Computed values

## HfTi4NbN6 (P3m1), neutral Hf-on-Ti antisite (site 1 of 4), 48-atom cell, from the pure elements
r2SCAN results
remark: doubtful
defect formation energy: 0.26 eV

## (100)-oriented Ba4BiI5 surface (Immm), film thickness 10.3 Å
PBEsol results
surface energy γ: 0.35 J/m^2